## double perovskite Sr2InTaO6
r2SCAN results
effective hole mass along a direction tilted 27° from the c axis: 2.9 m0
hole eff. mass (27° from bc-plane normal): 3.1 m0
hole effective mass along [010]: 3.4 m0

## CuCdF5 (space group #2)
r2SCAN results
hole mass 24° off [110]: 0.93 m0
hole mass 20° off [1−1−1]: 3.0 m0

## C2H6TeI2 (space group #15)
r2SCAN+rVV10 results
hole mass 4° off [101]: 0.15 m0
hole mass 4° off [10−1]: 6.1 m0
hole effective mass along [010]: 30 m0

## NaCaAlSi2O7 (space group #4)
r2SCAN results
hole eff. mass (a direction): 3.1 m0
hole effective mass along [010]: 8.0 m0
hole effective mass along the c axis: 12 m0

## Cs2OSeCl4 (space group #63)
r2SCAN+rVV10 results
hole eff. mass (a direction): 1.3 m0
hole effective mass along the c axis: 7.1 m0

## GdBrF2 (space group #166)
r2SCAN+rVV10 results
hole effective mass in the ab plane: 1.5 m0

## NaCa2CrCl8 (space group P2/m)
r2SCAN+U+rVV10 results
hole eff. mass (a direction): 7.2 m0
hole effective mass along [010]: 14 m0
hole effective mass along the c axis: 15 m0

## CaTi(SO4)3 (space group #161)
r2SCAN results
hole effective mass in the ab plane: 21 m0
hole effective mass along the c axis: 5.9 m0

## Na2ReCl6 (space group #148)
r2SCAN+rVV10 results
hole effective mass in the ab plane: 3.1 m0
hole effective mass along the c axis: 3.5 m0

## Pb3VBr2Cl6 (space group C2/m)
r2SCAN+U+rVV10 results
hole effective mass along [010]: 29 m0

## RaCr(PO4)2 (space group C2/m)
r2SCAN+U results
hole effective mass along [010]: 2.1 m0
hole effective mass along the c axis: 2.6 m0
effective hole mass m_h along the reciprocal axis a*: 29 m0

## Ca2LaRuO6 (space group #7)
r2SCAN results
effective hole mass along a direction tilted 3° from the c axis: 14 m0
hole effective mass along [010]: 14 m0
hole eff. mass (3° from bc-plane normal): 25 m0

## Li4BiNiO6 (space group #5)
r2SCAN+U results
hole effective mass along [010]: 3.3 m0
hole mass 14° off [101]: 3.5 m0
hole mass 13° off [10−1]: 12 m0

## Ba2CrHO3 (space group #71)
r2SCAN results
hole effective mass along [010]: 3.2 m0
hole eff. mass (a direction): 3.9 m0
hole effective mass along the c axis: 11 m0

## Dy3InS6 (space group Pnnm)
r2SCAN results
hole effective mass along [010]: 1.1 m0
hole effective mass along the c axis: 1.4 m0
hole eff. mass (a direction): 1.6 m0

## SrTa2O3(PO4)2 (space group #166)
r2SCAN results
hole effective mass in the ab plane: 2.5 m0
hole effective mass along the c axis: 2.3 m0

## C14H19NO5 (space group #1)
r2SCAN+rVV10 results
hole mass 21° off [111]: 3.6 m0
valence-band hole effective mass at an angle of 4° to a: 13 m0

## Rb3CuGe4 (space group #59)
r2SCAN results
hole effective mass along the c axis: 0.20 m0
hole eff. mass (a direction): 2.4 m0

## CsHgPuSe3 (space group #63)
r2SCAN+rVV10 results
hole effective mass along the c axis: 0.53 m0
hole eff. mass (a direction): 2.0 m0
hole effective mass along [010]: 7.6 m0

## NaPbYBr6 (space group P-31c)
r2SCAN+rVV10 results
hole effective mass in the ab plane: 0.77 m0
hole effective mass along the c axis: 0.79 m0

## C16H15BrN2OS2 (space group #2)
r2SCAN+rVV10 results
valence-band hole effective mass at an angle of 3° to a: 6.8 m0
effective hole mass along a direction tilted 12° from the c axis: 48 m0

## GaAlTe3 (space group #9)
r2SCAN+rVV10 results
effective hole mass along a direction tilted 9° from the c axis: 0.23 m0
hole effective mass along [010]: 1.3 m0
hole eff. mass (9° from bc-plane normal): 3.6 m0

## C6H10NNaO9S (space group P-1)
r2SCAN+rVV10 results
hole eff. mass (a direction): 6.1 m0
effective mass of holes at 5° to the ac-plane normal: 34 m0

## SrHfO3 (space group Pnma)
r2SCAN results
hole effective mass along the c axis: 3.2 m0
hole eff. mass (a direction): 4.0 m0
hole effective mass along [010]: 4.1 m0

## LiO3 (space group #44)
r2SCAN results
hole eff. mass (a direction): 2.6 m0
hole effective mass along [010]: 18 m0
hole effective mass along the c axis: 20 m0

## Rb2YBiO4 (space group #10)
r2SCAN results
valence-band hole effective mass at an angle of 2° to a: 0.47 m0
hole effective mass along [010]: 1.4 m0
hole effective mass at 2° from the normal to the ab plane: 3.0 m0

## Rb2PtBr2Cl4 (space group #139)
r2SCAN+rVV10 results
hole effective mass in the ab plane: 2.8 m0
hole effective mass along the c axis: 1.1 m0

## Ca3Br5Cl (space group Cmmm)
r2SCAN+rVV10 results
hole eff. mass (a direction): 1.5 m0
hole effective mass along the c axis: 2.2 m0
hole effective mass along [010]: 6.7 m0

## C2H6KNO4S2 (space group #14)
r2SCAN+rVV10 results
hole eff. mass (a direction): 7.0 m0

## AgNi2GaF8 (space group Cmmm)
r2SCAN+U results
hole effective mass along [010]: 1.4 m0
hole effective mass along the c axis: 8.0 m0

## MgTcCl6 (space group #12)
r2SCAN+rVV10 results
hole mass 5° off [101]: 1.2 m0
hole mass 4° off [10−1]: 1.3 m0

## C2H2Cs2N10 (space group P212121)
r2SCAN+rVV10 results
hole effective mass along the c axis: 22 m0
hole eff. mass (a direction): 31 m0
hole effective mass along [010]: 38 m0